We ran DFT-r2SCAN on La5GdN6 (P1) and found that its minimum gadolinium–nitrogen bond distance d_min is 2.35 Å and its minimum lanthanum–nitrogen bond distance d_min is 2.47 Å.
We ran DFT-r2SCAN on Sr2Pd(OH)8 (#14) and found that its minimum oxygen–hydrogen bond distance d_min is 0.97 Å, its minimum palladium–oxygen bond distance d_min is 2.00 Å and its minimum strontium–oxygen bond distance d_min is 2.49 Å.
When the potassium barium neptunium oxide KBa2NpO5 (#71) is calculated with DFT-r2SCAN, the minimum neptunium–oxygen bond distance d_min is 2.13 Å, the minimum barium–oxygen bond distance d_min is 2.59 Å and the minimum potassium–oxygen bond distance d_min is 3.24 Å.
We ran DFT-r2SCAN on Nb9Mo7 intermetallic (#221) and found that its minimum niobium–molybdenum bond distance d_min is 2.78 Å and its Nb–Nb nearest-neighbor distance is 2.82 Å.
We ran DFT-r2SCAN on La3Mg2Al7 intermetallic (#166) and found that its Al–Al nearest-neighbor distance is 2.81 Å, its minimum magnesium–aluminum bond distance d_min is 2.85 Å, its minimum lanthanum–aluminum bond distance d_min is 3.27 Å and its minimum lanthanum–magnesium bond distance d_min is 3.33 Å.
We ran DFT-r2SCAN on ZrPdZn (Cmcm) and found that its Zn–Zn nearest-neighbor distance is 2.64 Å, its minimum palladium–zinc bond distance d_min is 2.72 Å and its minimum zirconium–palladium bond distance d_min is 2.77 Å.
When SrLaFeSnO6 (#7) is calculated with r2SCAN+U, the minimum iron–oxygen bond distance d_min is 2.01 Å, the minimum tin–oxygen bond distance d_min is 2.06 Å, the minimum lanthanum–oxygen bond distance d_min is 2.42 Å and the minimum strontium–oxygen bond distance d_min is 2.49 Å.
When La3Mg2Sn4 intermetallic (#12) is calculated with DFT-r2SCAN, the minimum magnesium–tin bond distance d_min is 2.79 Å and the minimum lanthanum–tin bond distance d_min is 3.31 Å.
We ran DFT-r2SCAN on MgTiIrAl (F-43m) and found that its minimum magnesium–aluminum bond distance d_min is 2.69 Å, its minimum magnesium–titanium bond distance d_min is 2.69 Å and its minimum titanium–iridium bond distance d_min is 2.69 Å.
We ran r2SCAN+rVV10 on Rb3K3Te4S2 (P-62m) and found that its S–S nearest-neighbor distance is 2.15 Å, its Te–Te nearest-neighbor distance is 2.78 Å, its minimum rubidium–sulfur bond distance d_min is 3.26 Å and its minimum potassium–sulfur bond distance d_min is 3.46 Å.
When the potassium actinium iridium oxide K2AcIrO6 (#12) is calculated with DFT-r2SCAN, the minimum iridium–oxygen bond distance d_min is 1.89 Å, the minimum actinium–oxygen bond distance d_min is 2.45 Å and the minimum potassium–oxygen bond distance d_min is 2.88 Å.
We ran DFT-r2SCAN on ZrNi4Rh intermetallic (#216) and found that its Ni–Ni nearest-neighbor distance is 2.34 Å, its minimum nickel–rhodium bond distance d_min is 2.78 Å and its minimum zirconium–nickel bond distance d_min is 2.79 Å.
We ran r2SCAN+U+rVV10 on the cesium potassium iron chloride CsKFe2Cl8 (#12) and found that its minimum iron–chlorine bond distance d_min is 2.20 Å, its minimum potassium–chlorine bond distance d_min is 3.16 Å and its minimum cesium–chlorine bond distance d_min is 3.46 Å.
We ran r2SCAN+rVV10 on C10H18Cl3EuN2O5 (#2) and found that its minimum hydrogen–oxygen bond distance d_min is 0.97 Å, its minimum hydrogen–carbon bond distance d_min is 1.08 Å, its minimum nitrogen–carbon bond distance d_min is 1.34 Å, its minimum hydrogen–chlorine bond distance d_min is 2.03 Å and its minimum europium–oxygen bond distance d_min is 2.37 Å.
When the scandium gold silicide Sc2AuSi3 (#69) is calculated with DFT-r2SCAN, the Si–Si nearest-neighbor distance is 2.28 Å, the minimum gold–silicon bond distance d_min is 2.35 Å, the minimum scandium–silicon bond distance d_min is 2.92 Å and the minimum scandium–gold bond distance d_min is 2.99 Å.
We ran DFT-r2SCAN on Au3InSn intermetallic (#59) and found that its Au–Au nearest-neighbor distance is 2.79 Å, its minimum gold–indium bond distance d_min is 2.79 Å and its minimum gold–tin bond distance d_min is 2.83 Å.
When Au5GaSn (P4/mmm) is calculated with DFT-r2SCAN, the minimum gold–gallium bond distance d_min is 2.63 Å and the minimum gold–tin bond distance d_min is 2.98 Å.
When Ca2MgIr2 intermetallic (#71) is calculated with DFT-r2SCAN, the Ir–Ir nearest-neighbor distance is 2.52 Å, the minimum magnesium–iridium bond distance d_min is 2.66 Å and the minimum calcium–iridium bond distance d_min is 3.06 Å.
We ran r2SCAN+rVV10 on the radium hafnium selenide Ra2HfSe4 (#139) and found that its minimum hafnium–selenium bond distance d_min is 2.58 Å and its minimum radium–selenium bond distance d_min is 3.29 Å.
We ran DFT-r2SCAN on the strontium yttrium platinum oxide Sr2YPtO6 (#225) and found that its minimum platinum–oxygen bond distance d_min is 1.95 Å, its minimum yttrium–oxygen bond distance d_min is 2.17 Å and its minimum strontium–oxygen bond distance d_min is 2.91 Å.
When NaSr2PuTe4 (P2/m) is calculated with r2SCAN+rVV10, the minimum plutonium–tellurium bond distance d_min is 3.14 Å, the minimum sodium–tellurium bond distance d_min is 3.19 Å and the minimum strontium–tellurium bond distance d_min is 3.28 Å.
We ran DFT-r2SCAN on the sodium calcium europium fluoride Na2CaEuF8 (#119) and found that its minimum europium–fluorine bond distance d_min is 2.26 Å, its minimum calcium–fluorine bond distance d_min is 2.34 Å and its minimum sodium–fluorine bond distance d_min is 2.39 Å.
When C16H14O2S (#2) is calculated with r2SCAN+rVV10, the minimum carbon–hydrogen bond distance d_min is 1.08 Å, the C–C nearest-neighbor distance is 1.37 Å, the minimum carbon–oxygen bond distance d_min is 1.37 Å and the minimum oxygen–sulfur bond distance d_min is 1.50 Å.
We ran DFT-r2SCAN on Ca2Pt4Ga3Bi intermetallic (#115) and found that its minimum platinum–gallium bond distance d_min is 2.42 Å, its minimum platinum–bismuth bond distance d_min is 2.76 Å and its minimum calcium–platinum bond distance d_min is 3.19 Å.